compound  space group  system  method  remark  lowest optical phonon frequency at Γ (imaginary shown as negative) [1/cm]
kesterite-type MgCu2SnSe4  -  applied [110]–[001] shear of +3%  DFT-r2SCAN  -  58.97
GeSi7C2  R3m  under an applied pressure of 2 GPa  DFT-r2SCAN  -  84.57
NaMgAuF6  P312  -  DFT-HSE06  doubtful: the cells may be in different spin or electronic states, so their differences needn't come from the stated change  -2241
TaWCN  Pm  -  MACE-MPA-0 (machine-learned potential)  -  98.36
RuCoNiAl3  P4mm  +1% biaxial strain in the (110) plane  DFT-HSE06  -  131.3
FeSi2  Fm-3m  -1% biaxial strain in the (111) plane  DFT-PBEsol  -  309.4
PtRh  P-6m2  -  AM05  -  95.75
CoIrF6  R-3  at 3 GPa  DFT-PBEsol  -  155.9